First-principles data

Formula; Symmetry; System; Method; Remark; Result
PtSSe/ZrS2 stack with the upper layer slid 5/12 of the long diagonal away from AbC CbA stacking, PtSSe uppermost in S-Pt-Se order from the bottom; -; stacking written bottom to top (capitals = anions), both layers on one strained lattice, AbC AcB at 1/3; r²SCAN+rVV10; not checked against measurements; "relative stacking energy (AbC AcB set to zero) 10.34 meV per unit cell; perpendicular distance between facing atomic planes of neighbouring layers 3.040 angstrom; electrostatic potential difference (vacuum above minus vacuum below) 692.6 mV"
the reaction CHCCHCHCHCC* + O* → CCCHCHCHCC* + OH* on Rh(100); -; -; RPBE//rev-vdW-DF2; not checked against measurements; energy of reaction with all species adsorbed separately 0.17 eV
Al(C2H5)2(hfac) adsorbed on Al/Cu-terminated θ-CuAl2(101); -; hfac: hexafluoroacetylacetonate; rev-vdW-DF2; this method missed its lab check; "energy of adsorption (negative = exothermic) -1.83 eV; formation energy relative to Al(s), CH4(g), H2O(g), HF(g) and H2(g) 8.89 eV"
amorphous In-Zn oxide (In:Zn = 1:1); -; "O atom (bonded to 3 In and 1 Zn; 3.58 Å from the defect) at an O vacancy with one H 2.3 Å away (charge -1; as H on metal; the missing O was bonded to 1 In and 3 Zn; the metals nearest to the vacant site are In at 1.5 Å, Zn at 1.7 Å, Zn at 1.9 Å, Zn at 2.4 Å and Zn at 3.4 Å)"; DFT (r2SCAN); "such values missed their lab check; a learned potential made the glass; it may ionize in a larger cell; metals trap two of the electrons, and in HSE06 such forms are almost never as stable as charge +1"; "¹⁷O C_Q 2.49 MHz; quadrupolar asymmetry 0.08"
CH3NHCH2CH2N(CH3)CH3 on the Al-terminated (100) surface of NiAl; -; -; r²SCAN+rVV10//rev-vdW-DF2; the same calculation in rev-vdW-DF2 missed its lab check on binding energies; "harmonic-oscillator adsorption free energy at 10 Pa, 200 °C -0.62 eV; harmonic-oscillator adsorption free energy at 10 Pa, 300 °C -0.30 eV; harmonic-oscillator adsorption free energy at 10 Pa, 400 °C 0.01 eV"
GaN; #186; cleavage fracture on a (10-10) plane decorated with P_N substitutional defects, WZ phase, P coverage of the plane 1.51 nm⁻² = 1 per 4 primitive surface cells, cell charge q = 0, interlayer distance at the cut 1.84 Å, both surfaces Ga–N terminated; PBEsol on rescaled r²SCAN geometries; not checked against measurements; "change in unrelaxed cleavage energy per P atom with respect to the pristine crystal -1.12 eV; rigid-block cohesive strength estimated at the separation of maximum traction in r2SCAN 34.5 GPa; relative change in peak traction compared with the pure crystal, estimated at the r2SCAN peak opening -4.2 %"
gas-phase dissociation NbCl4(OtBu)⁻ → NbCl3(OtBu)⁻ + Cl; -; -; ωB97M-V//ωB97X-D3(BJ); not checked against measurements; E_diss at 0 K 4.08 eV
amorphous phase of In-Ga-Zn-O with 3:1:1 cation stoichiometry; -; O atom (bonded to 2 In and 1 Zn at 1.89 to 2.09 Å), defect-free, melt-quenched sample 8; LAK on r²SCAN geometries; "such values missed their lab check; a learned potential made the glass"; ¹⁷O C_Q 4.26 MHz
wurtzite BeO; P63mc; Li on Be's site next to a vacancy of O, charge +1, atom: Li with 3 O at 1.77 to 1.80 Å, part of the defect; HSE06 ΔSCF on r²SCAN geometries; such values missed their lab check, which had only other elements; ΔE_B(Li 1s) relative to Li_Be (q = -1) 2.47 eV
α-cristobalite SiO2(101) with a single-silanol surface concentration of 4.9 × 10¹⁴ cm⁻²; -; "reaction O-AlMe(OiPr)* + NH3 → O-AlMe(NH2)* + iPrOH (co-reactant's ligand exchange; following O-H* + AlMe2(OiPr) → O-AlMe(OiPr)* + CH4; the grafted Al is bonded to one O and one OH of the surface), 1.63 nm² supercell"; transition-state theory on HSE06-D3(BJ)//r²SCAN+rVV10 with a ωB97M-V cluster correction; r2SCAN+rVV10 missed its lab check on barriers; "lg(r/s⁻¹) per vacant site for reaction from the gas phase at 100 °C and 1 Torr 3.3; lg(r/s⁻¹) per vacant site for reaction from the gas phase at 200 °C and 1 Torr 3.0; lg(r/s⁻¹) per vacant site for reaction from the gas phase at 300 °C and 1 Torr 2.9; lg(r/s⁻¹) per vacant site for reaction from the gas phase at 400 °C and 1 Torr 2.8; log10 of the rate constant (s⁻¹) for reaction from the adsorbed state at 100 °C 3.6; log10 of the rate constant (s⁻¹) for reaction from the adsorbed state at 200 °C 5.3"
RhSi; #62; Mo impurity, chemical potentials bounded by the elemental phases or spontaneous vacancy formation, competing compounds not considered; DFT (r2SCAN); "this method missed its lab check; this route is in doubt"; "activation energy for Rh-vacancy-mediated diffusion at equilibrium under Rh-rich conditions, referenced to the most stable site 5.65 eV; activation energy for Rh-vacancy-mediated diffusion at equilibrium under Si-rich conditions, referenced to the most stable site 3.88 eV"
amorphous oxide of Ga and Zn in the atomic ratio 1:1; -; "O atom (bonded to 2 Ga and 2 Zn; 3.38 Å from the defect) at an O vacancy with one H 2.5 Å away (charge -1; as H on metal; the missing O was bonded to 1 Ga and 2 Zn; the metals nearest to the vacant site are Ga at 1.6 Å, Zn at 1.7 Å, Zn at 2.2 Å, Ga at 2.9 Å and Ga at 3.3 Å)"; DFT (r2SCAN); "such values missed their lab check; a learned potential made the glass; metals trap two of the electrons"; "¹⁷O C_Q -4.34 MHz; quadrupolar asymmetry 0.53"
amorphous organosilica (SiCOH) with a quarter of its siloxane linkages replaced by Si-CH2-Si (represented by Si32C16O48H32); -; one H2 molecule, at one cell's bottleneck, in a ring of 8 Si, 2 C and 6 O atoms, centred 2.17 Å from the nearest atom of the undisturbed glass, closest contact H to H 2.06 Å; r²SCAN+rVV10; "not checked against measurements; the glass is a bond-switching model"; "permeation barrier (highest point on the lowest-barrier path through the glass, relative to the free gas) 0.32 eV; energy barrier for diffusion along the easiest path through the glass (highest point minus lowest-energy site) 0.45 eV; ΔZPE (permeation barrier) 0.12 eV"
HfZrO4; Pc; F on O's site next to La on Hf's site, an ordered alloy, in its lowest form at each charge; hybrid DFT (HSE06); "the supercell may bias an open shell's anisotropy; its two charges lie on unlike sites or axes; not checked against measurements"; "thermodynamic transition level ε(0/-1) relative to the valence band maximum at a hydrostatic volumetric strain of -1.5% 5.335 eV; thermodynamic transition level ε(0/-1) relative to the valence band maximum at a hydrostatic volumetric strain of +1.5% 5.233 eV; Fermi level above E_V at which the stable charge state changes between 0 and -1, with +2% biaxial strain in the (001) plane 5.244 eV; CTL (0/-1) referenced to the valence band edge at -1% strain, uniaxial loading along [100] 5.253 eV"
rutile SnO2; -; In-on-Sn substitution neighboring an In-on-Sn substitution, charge +1, spin 3/2, about C1 symmetry, nucleus: O with 2 Sn at 2.16 to 2.17 Å and 1 In at 2.29 Å, 2.93 Å from the atom with the most spin; hybrid DFT (HSE06); "a lower, rearranged state exists; a state with opposed spins is lower; the ground state is unsure"; p-orbital spin population in the atom's PAW sphere 0.715 electrons
H3O⁺ acid-hydrolysis intermediate of SiF3-OSiH3 (SiO2 cluster) on the path to aqueous Si-O bond cleavage; -; "no further explicit waters, etchant at 1 mol/L, associative path; at this point: adduct"; B3LYP-D4/C-PCM; -; Si–O(leaving group) distance 1.825 angstrom